Calculations on Sn3Ge5S8 [Cm] (Cm order with 12% unlike pairs) with DFT (PBEsol) yield an energy relative to the Cm order with 25% unlike pairs of -0.241 meV/atom.